Calculations on gaseous ZrF2(NMe2) (name: (dimethylamido)difluorozirconium) with B2GP-PLYP-D3(BJ)//ωB97X-D3(BJ) (remark: not checked against measurements) yield a vertical ionization energy of 6.77 eV, an adiabatic ionization energy of 6.65 eV, a vertical electron affinity of 0.54 eV, an adiabatic electron affinity of 0.60 eV and an anion vertical detachment energy of 0.62 eV.